Simulation summary

compound  symmetry  case  theory  remark  result
amorphous InZnO_x (In/Zn = 5/1)  -  O atom (bonded to 3 In; 2.92 Å from the defect) (the higher in coupling of 2 such) at interstitial H (charge -1; as H on metal; nearest metals In at 1.8 Å, In at 2.6 Å, In at 2.7 Å, In at 3.0 Å and In at 3.1 Å)  r²SCAN  such values missed their lab check; a learned potential made the glass; usually not the lowest form at this charge  ¹⁷O quadrupole coupling constant (C_Q) 4.70 MHz; η (EFG) 0.55
a-InGaZnO4  -  Zn atom (with a share of the trapped electrons; neighbours O at 2.02, 2.05, 2.11 and 2.43 Å; nearest metal In at 2.69 Å; 2.67 Å from the defect) at interstitial H (charge -1; as a hydroxyl; nearest metals Ga at 2.3 Å, Ga at 2.4 Å, Ga at 2.7 Å, Zn at 2.7 Å and Zn at 2.7 Å)  r²SCAN  such values missed their lab check; a learned potential made the glass; the structure isn't a minimum in HSE06; it may ionize in a larger cell; metals trap two of the electrons, and in HSE06 such forms are almost never as stable as charge +1; includes a lasting rearrangement of the glass  QCC C_Q for Zn-67 19.2 MHz; η (EFG) 0.50
Si3N4(0001) (β phase) covered by NH2 at 6.0 per nm² and NH at 6.0 per nm²  -  etch step (*N)SiF3 + PF5(g) → *N(PF4) + SiF4(g) (PF5 breaking the last Si-N back bond; once the site has reacted with 2 HF; the site also has a dative bond), 1.50 nm^2 surface supercell  transition-state theory on rev-vdW-DF2//r2SCAN+rVV10  r2SCAN+rVV10 missed its lab check on barriers; a higher saddle may lie on the way; other bonds change too; the reference surface relaxed to a lower form  log10 of the rate per empty site in s⁻¹ for gas-phase reactant at 1 Torr crossing the barrier at 25 °C -23.0; log10 of the rate per empty site in s⁻¹ for gas-phase reactant at 1 Torr crossing the barrier at 250 °C -13.4; log10 of the rate per empty site in s⁻¹ for gas-phase reactant at 1 Torr crossing the barrier at 600 °C -8.0; log10(k/s⁻¹) from the adsorbed state at 25 °C -14.6; log10(k/s⁻¹) from the adsorbed state at 250 °C -3.8
SiO2 film on a relaxed Si0.5Ge0.5(001) substrate  -  Ge dangling bond (backed by two Si and one Ge) (charge -1; 0.3 Å into the Si0.5Ge0.5 from the interface; nearest its centre are Ge at 0.0 Å, Si at 2.4 Å and Si at 2.5 Å) in a stack  PBEsol on HSE06 geometries  atoms' shifts narrowly missed their lab check; one small model of the interface; the alloy is an ordered stand-in  initial-state O 1s XPS shift produced by the defect at a single atomic site 3.4 Å from its center -0.61 eV; initial-state O 1s XPS shift produced by the defect at a single atomic site 3.5 Å from its center -0.60 eV; initial-state Ge 2p XPS shift produced by the defect at a single atomic site 3.7 Å from its center -0.34 eV; initial-state O 1s XPS shift produced by the defect at a single atomic site 3.7 Å from its center -0.29 eV; initial-state O 1s XPS shift produced by the defect at a single atomic site 3.8 Å from its center -0.30 eV; initial-state Si 2p XPS shift produced by the defect at a single atomic site 3.8 Å from its center -0.33 eV
reaction 2 Ni(iPr-dad)2(g) + 2 SiHCl3(g) → Ni2Si(s) + 2 iPr-dad(g) + SiCl4(g) + 2 CH3CHCH2(g) + 2 CH2CCH2(g) + 4 HCN(g) + 4 H2(g) + 2 HCl(g)  -  iPr-dad: 1,4-diisopropyl-1,4-diazabutadiene  r2SCAN+rVV10//rev-vdW-DF2  this method missed its lab check, putting depositions too far uphill  electronic energy change of the reaction, ΔE 14.09 eV; reaction Gibbs energy at 200 °C with all gaseous species at partial pressures of 1 bar 2.43 eV; reaction Gibbs energy at 300 °C with all gaseous species at partial pressures of 1 bar 0.35 eV; reaction Gibbs energy at 400 °C with all gaseous species at partial pressures of 1 bar -1.73 eV
second transition state of water attack on the SiGe model cluster SiH(GeH3)(OH)-GeH3 in aqueous solution (Si–Ge cleavage pathway)  -  3 further explicit waters, in pure water, direct path with no adduct; at this point: H transfer  ωB97M-V/SMD//B3LYP-D4  -  q_IAO(central Si) 1.24 e; IAO charge q(Ge) of the leaving atom -0.18 e
aluminum nitride  -  As dopant on an Al site, minimum-energy configuration at every charge state  r²SCAN  not checked against measurements  P_min (q = 0), lowest principal value of the elastic dipole tensor Pij (P > 0 for expansion) 5.6 eV; intermediate eigenvalue of the elastic dipole tensor in charge state 0 (positive for lattice expansion) 5.6 eV; elastic dipole tensor, max. principal value (q = 0, > 0 for expansion) 16.8 eV
otherwise clean Ge(001)-2×1, strained by −3.0% in its plane  -  reaction SiH2* → SiH* + H* (decomposition of an adsorbed fragment; the group's H moves to a surface Ge atom that is two bonds from its site) bridging the two atoms of one dimer (Ge and Ge), 2.41 nm² cell  HSE06-D3(BJ)//r2SCAN+rVV10  r2SCAN+rVV10 missed its lab check on barriers; the surface rearranged as it relaxed  Ea 1.59 eV; activation energy for the back reaction 1.08 eV
gaseous Zn2Cl4 in the saturated vapor over solid ZnCl2  -  framework structure, space group P21/c, 12 formula units per primitive cell  rev-vdW-DF2  this method missed its lab check on differences between like compounds; melting and decomposition are ignored; this functional's sublimation energies depend on the pseudopotentials  amount fraction at the temperature at which the equilibrium vapour pressure is 1 Torr 0.0028
β-gallium(III) oxide  #12  P dopant on an O site, charge 0, spin 1/2, on the O site with 3 Ga at a mean 1.91 Å, about Cs symmetry, nucleus: O with 4 Ga at 1.85 to 2.18 Å, 2.89 Å from the atom with the most spin  PBEsol on HSE06 geometries  this charge is never the stable one  isotropic ¹⁷O HFCC -15.5 MHz; anisotropic part b of the ¹⁷O hyperfine interaction (A∥ = a_iso + 2b) -4.44 MHz; CQ(¹⁷O) -2.35 MHz; atomic spin population (Voronoi partitioning) 0.027 electrons
CaCu2Si2  #139  -  GGA-PBEsol  not checked against measurements  square of the intraband plasma energy along the a axis 30.3 eV²; c-axis Drude plasma energy squared 43.6 eV²
a-TiO2 (4.1 OH/nm²)  -  reaction [C5H7O2]* + Ru(tmm)(CO)3 → [C5H7O2]Ru(tmm)(CO)2* + CO (Ru(tmm)(CO)3 = tricarbonyl(trimethylenemethane)ruthenium) at a full inhibitor layer of acetylacetone (enol) (bound by Hacac + OH* → C5H7O2* + H2O; 2.0 per nm²), less one molecule per cell,, 1.46 nm² supercell, gas pressure 10 Pa  transition-state theory on optB88-vdW//r2SCAN+rVV10  not checked against measurements; an unconfirmed saddle; one patch of a glass that a learned potential made; with estimated vibrations  log10 of the net rate per site in s⁻¹ at 150 °C, for this reaction in the absence of competing ones -13.8; log10 of the net rate per site in s⁻¹ at 250 °C, for this reaction in the absence of competing ones -11.4; log10 of the net rate per site in s⁻¹ at 350 °C, for this reaction in the absence of competing ones -9.7
free-standing hexagonal BN monolayer with one N atom replaced by Sn  -  -  dielectric-dependent range-separated hybrid r2SCAN  the conduction band edge is a weakly bound state; such values missed their lab check  (0/+) charge transition level below the CBM 5.32 eV; (−/0) charge transition level below the CBM 2.82 eV
amorphous InGaO_x (In/Ga = 1/2)  -  In atom (bonded to 5 O; 3.90 Å from the defect) at an O vacancy (charge +2; the missing O was bonded to 1 In and 2 Ga; nearest metals In at 1.9 Å, Ga at 2.0 Å, Ga at 2.1 Å, In at 3.3 Å and In at 3.4 Å)  r²SCAN  not checked against measurements; a learned potential made the glass; includes a lasting rearrangement of the glass; without the cell's charged background, about 0.2 eV higher per unit of positive charge; with the core hole its sign may differ  initial-state ΔBE(In 1s) vs. the In mean in the defect-free film -0.07 eV; In 1s BE shift (initial state only, same atom, defective minus pristine) 0.04 eV
SiH3(NEt2) adsorbed on bare Si(100), with buckled dimers (p(2×2))  -  coverage 0.85 per nm², intact  rev-vdW-DF2//r2SCAN+rVV10  the same calculation in r2SCAN+rVV10 missed its lab check; at best metastable, as a reacted form is lower in r2SCAN+rVV10  E_slab+ads − E_slab − E_ads,free -1.58 eV
CdS  F-43m  inclusion of four hexagonally stacked layers on (111), both faces together  LDA on r2SCAN geometries  not checked against measurements  fault energy per unit area -8.7 mJ/m²
uncovered (111) face of rhodium  -  C atom (in C4H9S; bonded to 2 H, C and S) of reacted BuSH (split into C4H9S (on Rh) and H (on Rh)), at a coverage of 1.01/nm²  r2SCAN+rVV10  other products may be lower  C–H bond length 1.09 angstrom; bond distance R(C–C) 1.52 angstrom; C–S bond length 1.85 angstrom; height relative to the topmost heavy atom of the surface before adsorption 3.4 angstrom
the gas-phase dissociative ionization e⁻ + Pd(CO)4 → Pd(CO)3 + CO⁺ + 2 e⁻  -  -  B2GP-PLYP-D3(BJ)//ωB97X-D3(BJ)  not checked against measurements  thermodynamic threshold energy at 0 K 14.57 eV
Sr-substituted polar orthorhombic Hf0.5Zr0.5O2 with Sr on 6.25% of cation sites and 3.12% of the O sites vacant to compensate it  -  (111) film, εxx = εyy = -2%, single SQS cell (Hf15Zr15Sr2O62)  r2SCAN+rVV10  -  mass density 8.098 g/cc; effective polar phonon frequency 293 cm-1
ZnMe2 adsorbed on bare W(110)  -  intact molecule, surface coverage 0.88 nm^-2  rev-vdW-DF2  at best metastable, as a reacted form is lower in r2SCAN+rVV10  min. d(Zn–W), adsorbate Zn to surface W 2.60 angstrom
a-HfO2 surface prepared with 6.7 OH per nm² and then dosed to an uptake of 1.7 HCl per nm²  -  1.20 nm^2 surface supercell  r2SCAN+rVV10  one patch of a glass that a learned potential made  Q_Bader (mean) of added H bound to 1 O 0.62 e; average H–O distance for added H with 1 bonded O neighbours 0.971 angstrom
CH3CH(CH3)NCHCHNC(CH2)CH3 adsorbed on NiSi(111) exposing both Ni and Si atoms  -  -  r2SCAN+rVV10//rev-vdW-DF2  the same calculation in rev-vdW-DF2 missed its lab check on binding energies  harmonic-oscillator adsorption free energy at 10 Pa, 200 °C -3.07 eV; harmonic-oscillator adsorption free energy at 10 Pa, 300 °C -2.72 eV; harmonic-oscillator adsorption free energy at 10 Pa, 400 °C -2.37 eV
first transition state in the aqueous cleavage of the Si-Si bond of SiH2(OH)-Si(GeH3)3 (a cluster model of SiGe) by F⁻  -  3 further explicit waters, etchant at 1 mol/L, associative path; at this point: Si-F forms  ωB97M-V/SMD//B3LYP-D4  -  Wiberg index of the scissile Si–Si bond to the leaving group 0.91; q_IAO(central Si) 0.94 e; IAO charge q(Si) of the leaving atom -0.08 e; Wiberg bond order of the Si–F bond being formed 0.17
Br in place of one Al atom 2.1 Å below the Al/Ni-terminated NiAl(110) surface  -  -  RPBE on rescaled rev-vdW-DF2 geometries  the same calculation in rev-vdW-DF2 missed its lab check on pure metals  Br-for-Al substitutional energy with μ(Br) = E(HBr, gas) − ½E(H2, gas) and μ(Al) = E(solid Al) per atom 4.68 eV; solute segregation energy (zero at the corresponding site 4.2 Å deep, negative where this site is more stable) -0.09 eV
amorphous In-Ga-Zn-O (In:Ga:Zn = 1:4:1)  -  O atom (of those within 4 Å) whose 1s level changes most at interstitial H (charge -1)  LAK ΔSCF on r2SCAN geometries  not checked against measurements; a learned potential made the glass; without the cell's charged background, about 0.2 eV higher per unit of positive charge; some sites include a lasting rearrangement of the glass; most sites probably have a lower form  O 1s XPS binding-energy shift from the element's mean in the defect-free film (8-site average) -0.52 eV; Eb(O 1s, lowest of 8 sites) − Eb(O 1s, defect-free film mean) -1.07 eV; XPS binding-energy shift of O 1s from the oxygen average in the defect-free film (highest value among 8 sites) 0.28 eV
SiCl2(ads) on Si-terminated t-MoSi2(112) (N precoverage = 7.3 nm⁻²)  -  cell cross-section 1.24 nm^2  r2SCAN+rVV10//rev-vdW-DF2  the same calculation in rev-vdW-DF2 missed its lab check on clean surfaces; the surface itself rearranges; the layer has a lower arrangement that the search missed; may include a further rebuilding of the surface  chemisorption or physisorption energy (negative if bound) -2.09 eV; adsorption energy penalty vs. the clean surface (positive = weaker binding) 0.42 eV
H3PO4-mediated Si–O bond scission in the SiO2 model cluster Si(OSiH3)2F-OSiH3 in water  -  3 additional explicit water molecules, 1 M etchant, associative mechanism  ωB97M-V/C-PCM//B3LYP-D4  this method missed its lab check; the change with temperature is unreliable  decadic logarithm of the Eyring–Polanyi rate per bond in s⁻¹ at 80 °C with etchant at 1 mol dm⁻³ 1.7; decadic logarithm of the Eyring–Polanyi rate per bond in s⁻¹ at 160 °C with etchant at 1 mol dm⁻³ 1.6
Nb6Zn7  #166  r2SCAN lattice parameters and atomic positions  LAK  -  a-axis ρ₀λ figure of merit in the constant-mean-free-path approximation 38.7 ×10⁻¹⁶ Ω m²; ρ₀λ product along c (constant mean free path approximation) 24.3 ×10⁻¹⁶ Ω m²; resistivity × mean free path (constant MFP, based on direction-averaged conductivity) 32.3 ×10⁻¹⁶ Ω m²
cleavage of the Si-N bond in Si(NHSiH3)3-NH2 (Si3N4 cluster model) by aqueous HF in the presence of HCl  -  microsolvated by 3 additional H2O, c(preassociated etchant) = 1 mol/L, associative path  r2SCAN-D4/SMD//B3LYP-D4  this method missed its lab check; the change with temperature is unreliable; ωB97M-V's Si-N barriers are far below those from measured etch rates  log₁₀(k_TST/s⁻¹) per bond (80 °C, [preassociated etchant] = 1 M) 7.1
amorphous In-Ga-Zn-O (In:Ga:Zn = 2:1:1)  -  O atom (bonded to 4 In at 2.07 to 2.33 Å), quenched structure 6, no defects  HSE06 on r2SCAN geometries  such values missed their lab check; a learned potential made the glass; the sign means little, as η is near 1  ¹⁷O quadrupole coupling constant (C_Q) -2.68 MHz
InP (F-43m) with Si on 6.25% of the P sites (1.2×10²¹ cm⁻³)  -  periodic array of neutral dopants, at the undoped r2SCAN+rVV10 lattice, no spin-orbit coupling  LAK on r2SCAN geometries  not checked against measurements  hole Fermi energy measured down from the top of the valence band 0.206 eV; energy difference between the conduction band edge and the Fermi level (Ec − EF) 1.723 eV
Hf0.5Zr0.5O2 + 6.25 at.% Zn (cation basis), orthorhombic Pbca, antipolar, with 3.12% of O sites empty to balance the dopant charge  -  zero stress, one Hf15Zr15Zn2O62 special quasirandom structure (SQS)  r2SCAN+rVV10  -  CN_eff(Zn) 5.1; mean bond distance of Zn to its bonded neighbours 2.103 angstrom; CN_eff(Hf) 6.6; mean bond distance of Hf to its bonded neighbours 2.121 angstrom; CN_eff(Zr) 6.7; mean bond distance of Zr to its bonded neighbours 2.146 angstrom